Calculated properties

HSE06+SOC predicts that electrons in the conduction band of orthorhombic Bi$_2$S$_3$ has a maximum PF/τ at 300 K of 4.8 ×10¹⁰ W/(m K² s), a maximum PF/τ at 600 K of 10 ×10¹⁰ W/(m K² s) and a maximum PF/τ at 900 K of 15 ×10¹⁰ W/(m K² s).

r2SCAN+SOC predicts that mobile holes (h⁺) in monoclinic lead sulfide (Pb$_6$S$_5$) in C2/m, no. 12 (remark: The undoped crystal's own electrons and holes change the coefficient by 10 μV/K or more up to 10²⁰ per cm³ at 300 K, up to 10²⁰ at 600 K and up to 10²¹ at 900 K, and the second set's often at heavier doping and lower temperature too. Those values, of which some even have their sign reversed, hang on the overlap, and on giving electrons and holes the same relaxation time. r2SCAN can close a real gap. HSE06 gives these bands no gap) has a maximum PF/τ at 300 K of 7.4 ×10¹⁰ W/(m K² s), a maximum PF/τ at 600 K of 15 ×10¹⁰ W/(m K² s) and a maximum PF/τ at 900 K of 12 ×10¹⁰ W/(m K² s).

HSE06+SOC gives holes in Cu3N in Pm-3m a maximum PF/τ at 300 K of 12 ×10¹⁰ W/(m K² s), a maximum PF/τ at 600 K of 33 ×10¹⁰ W/(m K² s) and a maximum PF/τ at 900 K of 59 ×10¹⁰ W/(m K² s).

HSE06+SOC gives electrons in the conduction band of hexagonal gold aluminum sulfide (AuAlS$_2$) in P6$_3$/mmc, no. 194 a maximum PF/τ at 300 K of 6.9 ×10¹⁰ W/(m K² s), a maximum PF/τ at 600 K of 19 ×10¹⁰ W/(m K² s) and a maximum PF/τ at 900 K of 35 ×10¹⁰ W/(m K² s).

r2SCAN+SOC predicts that mobile holes (h⁺) in triclinic CsC$_4$O$_3$N$_2$H$_4$I in P$\bar{1}$, no. 2 has a maximum PF/τ at 300 K of 6.8 ×10¹⁰ W/(m K² s), a maximum PF/τ at 600 K of 7.1 ×10¹⁰ W/(m K² s) and a maximum PF/τ at 900 K of 6.8 ×10¹⁰ W/(m K² s).

r2SCAN+SOC predicts that electrons in the conduction band of antiperovskite Sr$_3$BiN (remark: The undoped crystal's own electrons and holes change the coefficient by 10 μV/K or more up to 10¹⁸ per cm³ at 600 K and up to 10¹⁹ at 900 K, and the second set's often at heavier doping and lower temperature too. Those values hang on the gap, and on giving electrons and holes the same relaxation time. r2SCAN usually makes a gap too narrow. HSE06 gives these bands a gap of 0.58 eV) has a largest ratio of power factor to scattering time at 900 K with a thermopower of at least 100 μV/K in magnitude of 26 ×10¹⁰ W/(m K² s).

r2SCAN+SOC predicts that electrons in ramsdellite TiO2 in Pnma has a maximum PF/τ at 300 K of 16 ×10¹⁰ W/(m K² s), a maximum PF/τ at 600 K of 37 ×10¹⁰ W/(m K² s) and a maximum PF/τ at 900 K of 47 ×10¹⁰ W/(m K² s).

r2SCAN+SOC gives mobile holes (h⁺) in cubic bismuth tin oxide (Bi$_{12}$SnO$_{20}$) in I23, no. 197 a maximum PF/τ at 300 K of 11 ×10¹⁰ W/(m K² s), a maximum PF/τ at 600 K of 23 ×10¹⁰ W/(m K² s) and a maximum PF/τ at 900 K of 28 ×10¹⁰ W/(m K² s).

HSE06+SOC gives electrons in MoP2 in Cmc21 a maximum PF/τ at 300 K of 0.79 ×10¹⁰ W/(m K² s), a maximum PF/τ at 600 K of 2.3 ×10¹⁰ W/(m K² s) and a maximum PF/τ at 900 K of 4.4 ×10¹⁰ W/(m K² s).

HSE06+SOC predicts that mobile holes (h⁺) in monoclinic strontium copper scandium selenide (SrCuScSe$_3$) in P2$_1$/m, no. 11 has a maximum PF/τ at 300 K of 8.7 ×10¹⁰ W/(m K² s), a maximum PF/τ at 600 K of 17 ×10¹⁰ W/(m K² s) and a maximum PF/τ at 900 K of 24 ×10¹⁰ W/(m K² s).

r2SCAN+SOC predicts that electrons in the conduction band of monoclinic Ag$_3$GeF$_7$ in Cm, no. 8 has a maximum PF/τ at 300 K of 3.2 ×10¹⁰ W/(m K² s), a maximum PF/τ at 600 K of 8.9 ×10¹⁰ W/(m K² s) and a maximum PF/τ at 900 K of 16 ×10¹⁰ W/(m K² s).

r2SCAN+SOC predicts that electrons in Y3In3ZrSe8 in R-3m (remark: The undoped crystal's own electrons and holes change the coefficient by 10 μV/K or more up to 10¹⁸ per cm³ at 300 K, up to 10¹⁹ at 600 K and up to 10²⁰ at 900 K, and the second set's often at heavier doping and lower temperature too. Those values, of which some even have their sign reversed, hang on the gap, and on giving electrons and holes the same relaxation time. r2SCAN usually makes a gap too narrow. HSE06 gives these bands a gap of 0.48 eV) has a maximum PF/τ at 300 K of 6.6 ×10¹⁰ W/(m K² s), a maximum PF/τ at 600 K of 14 ×10¹⁰ W/(m K² s) and a maximum PF/τ at 900 K of 26 ×10¹⁰ W/(m K² s).

r2SCAN+SOC predicts that electrons in the conduction band of orthorhombic LaAsS in Pnma, no. 62 (remark: The undoped crystal's own electrons and holes change the coefficient by 10 μV/K or more up to 10¹⁸ per cm³ at 300 K, up to 10¹⁹ at 600 K and up to 10²⁰ at 900 K, and the second set's often at heavier doping and lower temperature too. Those values hang on the gap, and on giving electrons and holes the same relaxation time. r2SCAN usually makes a gap too narrow. HSE06 gives these bands a gap of 0.11 eV) has a largest ratio of power factor to scattering time at 900 K with a thermopower of at least 100 μV/K in magnitude of 34 ×10¹⁰ W/(m K² s).

r2SCAN+SOC predicts that electrons in Sr3Al2P4 in C2/c has a largest ratio of power factor to scattering time at 300 K with a thermopower of at least 100 μV/K in magnitude of 4.4 ×10¹⁰ W/(m K² s).

HSE06+SOC gives electrons in the conduction band of tetragonal Ag$_2$ZnSiO$_4$ in I$\bar{4}$, no. 82 a maximum PF/τ at 300 K of 2.5 ×10¹⁰ W/(m K² s), a maximum PF/τ at 600 K of 6.9 ×10¹⁰ W/(m K² s) and a maximum PF/τ at 900 K of 12 ×10¹⁰ W/(m K² s).

HSE06+SOC predicts that electrons in the conduction band of trigonal calcium aluminum silicide (CaAl$_2$Si$_2$) in P$\bar{3}$m1, no. 164 has a maximum PF/τ at 300 K of 11 ×10¹⁰ W/(m K² s), a maximum PF/τ at 600 K of 34 ×10¹⁰ W/(m K² s) and a maximum PF/τ at 900 K of 60 ×10¹⁰ W/(m K² s).